At the HSE06-D3//r2SCAN+rVV10 level, SiCl4 adsorbed on OH/H2O-terminated AlN(0001), 3 OH and 1 H2O per 4 top Al atoms (molecular adsorbate, areal density 1.00 nm⁻²) (remark: not checked against measurements; partly dissociated, with a bond stretched by over 18%; the slab has an unscreened polarization field; the surface is metastable, as it has a lower form; a bond of the surface opens) shows an adsorbate binding energy Eb (more negative = stronger binding) of -0.86 eV.
According to rev-vdW-DF2, Al-precovered Mo(321) (5.4 Al per nm²) with adsorbed MoO2I2 (periodic surface cell of 1.11 square nanometres) (remark: this method missed its lab check on clean surfaces; it may split as it lands) has an adsorption energy ΔE_ads (exothermic negative) of -5.86 eV and an adsorption energy relative to that on the clean surface (positive = destabilized) of 1.21 eV.
According to RPA@PBEsol//r2SCAN+rVV10, BCl3 adsorbed on α-quartz SiO2(0001) with 9.7 geminal silanols per nm² (coverage 0.70 per nm², intact) (remark: not checked against measurements) has an adsorbate binding energy Eb (more negative = stronger binding) of -0.51 eV.
At the r2SCAN+rVV10 in VASP level, adsorbed Ni(CO)4 on clean NiAl(110) (molecular adsorbate, areal density 1.08 nm⁻²) (remark: this method missed its lab check; partly dissociated, with a bond stretched by over 18%; at best metastable, as a reacted form is lower in r2SCAN+rVV10) shows an adsorbate binding energy Eb (more negative = stronger binding) of -2.06 eV.
According to r2SCAN+rVV10, ZrCp(NMe2)3 adsorbed on hydroxylated monoclinic ZrO2(-111), with 4.5 bridging OH per nm² (molecular adsorbate, areal density 0.75 nm⁻²) (remark: not checked against measurements) has an adsorbate binding energy Eb (more negative = stronger binding) of -1.62 eV.
At the optB88-vdW//rev-vdW-DF2 level, cyclo[C(CHCH2)CHCHCHCHCH] adsorbed on Ru(10-15) (remark: the same calculation in rev-vdW-DF2 missed its lab check) shows an adsorption energy ΔE_ads (exothermic negative) of -3.67 eV and an energy of formation from CH4(g) and H2(g) of 5.11 eV.
According to ωB97M-V//r2SCAN+rVV10, SiH2(NHtBu)2 adsorbed on β-Si3N4(0001) with 6.0 NH2 and 6.0 NH per nm² (molecular adsorbate, areal density 0.67 nm⁻²) (remark: not checked against measurements) has an adsorbate binding energy Eb (more negative = stronger binding) of -0.78 eV.
At the rev-vdW-DF2 level, SiI4 on the Si-terminated (110) surface of Mo5Si3 (remark: this method missed its lab check) shows an adsorption energy ΔE_ads (exothermic negative) of -2.72 eV and a formation energy (gas-phase references: HI, SiH4, H2) of -5.38 eV.
According to ωB97M-V//r2SCAN+rVV10, RuCp2 adsorbed on fluorinated monoclinic HfO2(-111), with 18.3 F per nm² (molecular adsorbate, areal density 0.76 nm⁻²) (remark: not checked against measurements; the surface is metastable, as it has a lower form) has an adsorbate binding energy Eb (more negative = stronger binding) of -0.67 eV.
According to RPBE-D3//r2SCAN+rVV10, clean alpha-phase Al2O3(0001) substrate after Br2 adsorption (molecular adsorbate, areal density 0.73 nm⁻²) (remark: not checked against measurements) has an adsorbate binding energy Eb (more negative = stronger binding) of -0.72 eV.
At the ωB97M-V//r2SCAN+rVV10 level, SiMe3Cl adsorbed on Si(100)-(2×1), with one Cl on each dimer atom (molecular adsorbate, areal density 0.85 nm⁻²) (remark: not checked against measurements) shows an adsorbate binding energy Eb (more negative = stronger binding) of -0.34 eV.
At the r2SCAN+rVV10 level, benzene adsorbed on bare NiSi(010), in the setting Pnma, whose b is the shortest axis (molecular adsorbate, areal density 0.89 nm⁻²) (remark: not checked against measurements; the thin slab distorts; the surface is metastable, as it has a lower form) shows an adsorbate binding energy Eb (more negative = stronger binding) of -1.53 eV.
According to RPBE//rev-vdW-DF2, the O2 adsorbate on Pt(111) (remark: the same calculation in rev-vdW-DF2 missed its lab check) has an adsorption energy ΔE_ads (exothermic negative) of -0.02 eV and an energy of formation from H2O(g) and H2(g) of 4.70 eV.
According to optB88-vdW//rev-vdW-DF2, adsorbed cyclo-CHCHCHCHCHCHCHCH on the (111) surface of copper (remark: the same calculation in rev-vdW-DF2 missed its lab check) has an adsorption energy ΔE_ads (exothermic negative) of -1.72 eV and an energy of formation from CH4(g) and H2(g) of 8.72 eV.
According to HSE06-D3//r2SCAN+rVV10, C2H6 on a hydroxylated hexagonal La2O3(0001) slab with 10.0 surface OH per nm² (molecular adsorbate, areal density 0.83 nm⁻²) (remark: not checked against measurements; one of several forms of this termination; the surface is metastable, as it has a lower form) has an adsorbate binding energy Eb (more negative = stronger binding) of -0.38 eV.
According to HSE06-D3//r2SCAN+rVV10, SiHMe3 adsorbed on Ge(100)-(2×1), with one H on each dimer atom (molecular adsorbate, areal density 0.78 nm⁻²) (remark: not checked against measurements) has an adsorbate binding energy Eb (more negative = stronger binding) of -0.45 eV.
According to RPBE//rev-vdW-DF2, Rh(acac)3 adsorbed on Rh(111) precovered with 2.5 CH3 per nm² (1.57 nm² cell, acac: acetylacetonate) (remark: the same calculation in rev-vdW-DF2 missed its lab check on clean surfaces; the search may have missed a lower arrangement of the layer) has an adsorption energy ΔE_ads (exothermic negative) of 1.67 eV and an adsorption energy relative to that on the clean surface (positive = destabilized) of 0.12 eV.
At the ωB97M-V//r2SCAN+rVV10 level, BCl3 adsorbed on bare Si0.5Ge0.5(100), with buckled dimers (p(2×2)) (coverage 0.82 per nm², intact) (remark: the same calculation in r2SCAN+rVV10 missed its lab check; one random arrangement of the alloy; at best metastable, as a reacted form is lower in r2SCAN+rVV10) shows an adsorbate binding energy Eb (more negative = stronger binding) of -0.53 eV.
According to RPBE-D3//r2SCAN+rVV10, CH4 on fluorinated cubic bixbyite Y2O3(111) with F_br at 3.1 nm⁻² (molecular adsorbate, areal density 0.52 nm⁻²) (remark: not checked against measurements) has an adsorbate binding energy Eb (more negative = stronger binding) of -0.34 eV.
According to optB88-vdW//rev-vdW-DF2, Ir(EtCp)(cod) adsorbed on Ir(111) precovered with 0.6 (EtCp) per nm² (1.61 nm² cell, cod: 1,5-cyclooctadiene) (remark: the same calculation in rev-vdW-DF2 missed its lab check on clean surfaces) has an adsorption energy ΔE_ads (exothermic negative) of -1.49 eV.
At the r2SCAN+rVV10//rev-vdW-DF2 level, Si3H8 adsorbed on the Si-terminated CoSi2(111) surface precovered with 16.1 Si atoms/nm² (periodic surface cell of 1.12 square nanometres) (remark: the same calculation in rev-vdW-DF2 missed its lab check on clean surfaces) shows an adsorption energy ΔE_ads (exothermic negative) of -0.48 eV and an adsorption energy relative to that on the clean surface (positive = destabilized) of 0.02 eV.